DFT results

Compound & Symmetry & Case & measured & Functional & Remark & Result \\
\hline
TaVN$_2$ & #174 & (0001)-plane biaxial strain: -1% & - & DFT (PBE) & - & average DOS within approximately ±0.4 eV of the Fermi level 0.247 states/eV per atom; E(ε) − E(0) 4.657 meV per atom; average in-plane normal stress (+ tensile, − compressive) -6.692 GPa \\
Ba3ZrRuSnO9 & Amm2 & - & - & TPSS & - & average DOS within approximately ±0.4 eV of the Fermi level 0.180 states/eV per atom; electron spin polarization in an energy window around E$_F$ -65.52 %; largest on-site spin moment 1.371 μB \\
PdNi6CuIn4 & Pmm2 & - & - & DFT (PBEsol) & - & average DOS within approximately ±0.4 eV of the Fermi level 0.726 states/eV per atom \\
Ti$_2$NbW$_3$Al$_{10}$ & #99 & (110)-plane biaxial strain: +1.5% & - & DFT (PBE) & - & average DOS within approximately ±0.4 eV of the Fermi level 0.500 states/eV per atom \\
KFe$_2$S$_6$ & #227 & - & - & TPSS & not the ground state & average DOS within approximately ±0.4 eV of the Fermi level 0.744 states/eV per atom; electron spin polarization in an energy window around E$_F$ -29.44 %; largest on-site spin moment 1.768 μB \\
TiVO4 & P21/c & +1.5% biaxial strain in the (001) plane & - & DFT-LDA & doubtful & average DOS within approximately ±0.4 eV of the Fermi level 0.461 states/eV per atom; electron spin polarization in an energy window around E$_F$ 58.61 % \\
NbW$_2$MoS$_8$ & #25 & (010)-plane biaxial strain: +3% & - & DFT (r2SCAN) & - & average DOS within approximately ±0.4 eV of the Fermi level 0.210 states/eV per atom \\
TiHf$_2$NbO$_8$ & #35 & - & - & DFT (PBEsol) & doubtful & average DOS within approximately ±0.4 eV of the Fermi level 0.327 states/eV per atom; electron spin polarization in an energy window around E$_F$ 58.36 % \\
orthorhombic WMo2ReS8 & Pmm2 & - & - & DFT-LDA & - & average DOS within approximately ±0.4 eV of the Fermi level 0.236 states/eV per atom \\
NbWO4 & Pmn21 & - & - & DFT (r2SCAN) & - & average DOS within approximately ±0.4 eV of the Fermi level 0.391 states/eV per atom \\
MnPd & C2/m & at 12 GPa & MnPd (CuAuI type, P4/mmm) at ambient pressure: ordered moment = 4.4 μB (for Mn, 298 K, neutron diffraction) & SCAN & - & average DOS within approximately ±0.4 eV of the Fermi level 0.535 states/eV per atom; largest on-site spin moment 3.821 μB \\
BaMo$_6$S$_8$ & #148 & (0001)-plane biaxial strain: -1.6% & - & WC & doubtful & average DOS within approximately ±0.4 eV of the Fermi level 0.458 states/eV per atom \\
B$_2$NAs & #44 & keeping the B$_2$NP lattice & - & DFT (r2SCAN) & - & average DOS within approximately ±0.4 eV of the Fermi level 0.042 states/eV per atom \\
NbSi$_3$C$_2$Ge$_2$ & #156 & keeping the PbSi$_3$C$_2$Ge$_2$ lattice & - & DFT-LDA & - & average DOS within approximately ±0.4 eV of the Fermi level 0.432 states/eV per atom \\
FeNi$_2$B$_3$ & #12 & +0.75% shear, axes [100] and [010] & - & DFT (PBE) & - & average DOS within approximately ±0.4 eV of the Fermi level 0.450 states/eV per atom; electron spin polarization in an energy window around E$_F$ -16.92 %; largest on-site spin moment 0.746 μB; E(ε) − E(0) 0.212 meV per atom; τ$_{shear}$ 1.124 GPa \\
NiAs$_2$ (nickel diarsenide) & #205 & keeping the PtAs$_2$ lattice & - & DFT (r2SCAN) & - & average DOS within approximately ±0.4 eV of the Fermi level 0.345 states/eV per atom \\
Zr$_4$Co$_7$Ge$_6$ & #229 & (111)-plane biaxial strain: +2.4% & - & DFT (r2SCAN) & - & average DOS within approximately ±0.4 eV of the Fermi level 0.501 states/eV per atom \\
Li8VO6 & R-3 & +2% biaxial strain in the (0001) plane & - & SCAN & doubtful & average DOS within approximately ±0.4 eV of the Fermi level 0.189 states/eV per atom; electron spin polarization in an energy window around E$_F$ 100 % \\
TaNbC$_2$ & #8 & under uniaxial strain of +1% in the [001] direction & - & DFT (PBEsol) & - & average DOS within approximately ±0.4 eV of the Fermi level 0.338 states/eV per atom; E(ε) − E(0) 1.624 meV per atom; uniaxial stress (tension positive) 4.789 GPa \\
NiMoAl10 & P312 & -0.5% biaxial strain in the (0001) plane & - & rSCAN & - & average DOS within approximately ±0.4 eV of the Fermi level 0.473 states/eV per atom \\
Y$_5$Sb$_3$ & #193 & under uniaxial strain of +2% in the [1$\bar{1}$00] direction & - & WC & - & average DOS within approximately ±0.4 eV of the Fermi level 0.770 states/eV per atom \\
MoB$_2$ (molybdenum diboride) & #194 & - & - & DFT (PBE) & - & average DOS within approximately ±0.4 eV of the Fermi level 0.276 states/eV per atom \\
spinel dicobalt silicate & - & (110)-plane biaxial strain: +1.6% & unstrained Co2SiO4 (Pnma): ordered moment = 3.35 μB (single crystal, for Co, Co2 site (4c), neutron diffraction) & DFT (r2SCAN) & - & average DOS within approximately ±0.4 eV of the Fermi level 0.553 states/eV per atom; electron spin polarization in an energy window around E$_F$ -99.94 %; largest on-site spin moment 2.691 μB \\
Ti$_2$TaCo$_3$ & #8 & - & - & WC & - & average DOS within approximately ±0.4 eV of the Fermi level 0.993 states/eV per atom \\
Ti3Nb3Al2C4 & P-3m1 & +1% biaxial strain in the (0001) plane & - & DFT (PBEsol) & - & average DOS within approximately ±0.4 eV of the Fermi level 0.324 states/eV per atom; E(ε) − E(0) 2.853 meV per atom; average in-plane normal stress (+ tensile, − compressive) 3.436 GPa \\
Sb4Al2N3As3 & P3m1 & - & - & LAK & - & average DOS within approximately ±0.4 eV of the Fermi level 0.341 states/eV per atom \\
PtMo3Te8 & Pmm2 & - & - & DFT (PBE) & - & average DOS within approximately ±0.4 eV of the Fermi level 0.389 states/eV per atom \\
HfTiN$_2$ & #12 & - & - & revPBE & - & average DOS within approximately ±0.4 eV of the Fermi level 0.404 states/eV per atom \\
WMo2N3 & P-3m1 & +3% biaxial strain in the (0001) plane & - & DFT-LDA & - & average DOS within approximately ±0.4 eV of the Fermi level 0.466 states/eV per atom \\
SnTe$_2$ (tin ditelluride) & #227 & - & - & PBE+D3 & - & average DOS within approximately ±0.4 eV of the Fermi level 0.553 states/eV per atom \\
Fe$_{15}$Co & #221 & under uniaxial strain of +1% in the [001] direction & - & DFT (PBEsol) & - & average DOS within approximately ±0.4 eV of the Fermi level 0.840 states/eV per atom; electron spin polarization in an energy window around E$_F$ 25.77 %; largest on-site spin moment 2.338 μB; E(ε) − E(0) 0.712 meV per atom; uniaxial stress (tension positive) 1.974 GPa \\
VAl$_5$ & #167 & +2% equibiaxial strain in (0001), other strain components zero & - & DFT (PBEsol) & - & average DOS within approximately ±0.4 eV of the Fermi level 0.390 states/eV per atom \\